Calculations on AuMg2Pt in P4/mmm with r²SCAN yield a bulk modulus of 110 GPa.

With r²SCAN, we obtain for HfPtRhZn in I-4m2 a bulk modulus of 201 GPa.

Calculations on Y3NiIr2In3 in P-62m with r²SCAN yield a bulk modulus of 110 GPa.

Calculations on Al5ScY4 in P4/mmm with r²SCAN yield a bulk modulus of 68 GPa.

Calculations on La3Pd13B2 in P6/mmm with r²SCAN yield a bulk modulus of 139 GPa.

With r²SCAN, we obtain for BaLaSn in I4/mmm a bulk modulus of 30 GPa.

With r²SCAN, we obtain for BaCa2MgO8Si2 in P-3 a bulk modulus of 114 GPa.

With r²SCAN, we obtain for EuZn2As2 in P-3m1 a bulk modulus of 63 GPa.